DFT results

We ran DFT (PBEsol) on a (110) slab of Ti₂MnFe in P4/mmm (slab thickness = 8.3 Å) and found that its magnetic moment is 0.38 μB/atom.
We ran revPBE0 on ordered In₀.₇₅Al₀.₂₅P₀.₇₅Sb₀.₂₅ in Pm and found that its computed largest gap near E_F is 1.260 eV and its computed E_gap (HOMO-LUMO) is 1.260 eV.
We ran DFT (PBEsol) on substitutional Pd on the Fe site in FeIr₃ in P4/mmm (1 out of 8) (remark: doubtful) and found that its M_tot per cell is 1.18 Bohr magnetons.
When substitutional La on the Ba site in BaPtZn in P6₃/mmc (1 out of 8) is calculated with vdW-DF3-opt1 (remark: doubtful), the DOS within ~0.4 eV of E_F is 0.468 states/eV per atom.
When a (100) slab of AuSn₅P₄ in I4/mmm (slab thickness = 3.9 Å) is calculated with HSEsol, the computed electronic band gap is 0.00 eV.
We ran r2SCAN meta-GGA on substitutional Nb on the Gd site in hexagonal Gd₂O₃ (1 out of 12) (remark: doubtful) and found that its M_tot per cell is 79 Bohr magnetons.
When substitutional S on the Se site (site 1 of 2) in ordered AgGaSe₁.₅Te₀.₅ in C2 (1 out of 12) is calculated with HSE06 hybrid DFT, the energy of substitution is -0.07 eV.
Measurements on MnAl (τ, P4/mmm) find an ordered moment of 1.94 μB (for Mn). We ran r2SCAN meta-GGA on MnAl in Pm-3m and found that its DOS within ~0.4 eV of E_F is 0.507 states/eV per atom, its spin polarisation near the Fermi level is -39.35 % and its maximum spin magnetic moment on a single atom is 3.377 Bohr magnetons.
When substitutional Mo on the Ta site in TaRuPt₂ in P4/mmm (1 out of 8) is calculated with r²SCAN+rVV10+SOC, the DOS within ~0.4 eV of E_F is 0.548 states/eV per atom.
When substitutional F on the B site in α-MoB₂ (1 out of 16) is calculated with r2SCAN meta-GGA, the DOS within ~0.4 eV of E_F is 0.427 states/eV per atom.
We ran r2SCAN meta-GGA on substitutional Zr on the vanadium site (site 2 of 3) in Ba₅V₅O₁₄ in P-3m1 (1 out of 5) (remark: doubtful) and found that its cell parameter a is 5.861 Å, its lattice parameter c is 12.08 Å, its doped-site bond distance d_avg, averaged over the 6 nearest neighbours is 2.094 Å and its relative variation of the volume per atom is 3.476 %.
We ran r2SCAN meta-GGA on a (10-10) slab of Sc₃AsS₂ in P-3m1 (slab thickness = 9.6 Å) and found that its γ_surf is 1.29 J/m2.
We ran DFT (PBEsol) on Y3Pt2AuZn3 in P-62m and found that its formation enthalpy is -0.87 eV per atom.
When the (010) surface of Ba2Se3 in Cmc21 (8.8 Å film) is calculated with r2SCAN meta-GGA, the conduction band minimum below the vacuum level is 3.57 eV.
When a neutral Al vacancy in Mg₂Pt₄AlSi₃ in P-4m2 (periodic cell with 40 atoms) is calculated with r2SCAN meta-GGA, the average outward relaxation of the first-neighbor shell around the defect is -0.044 Å and the largest displacement magnitude among host-lattice atoms is 0.155 Å.
We ran MACE-MPA-0 (machine-learned potential) on substitutional W on the Ti site (site 2 of 2) in Ta₅Ti₃C₈ in C222 (1 out of 6) and found that its energy of substitution is 2.06 eV.